DFT results

* Cs3KO [P6_3/mmc]: DFT-PBEsol magnetic moment per atom 0.00 μ_B/atom
* CuCdAlS3 [Cm]: DFT-HSE06 magnetic moment per atom 0.00 μ_B/atom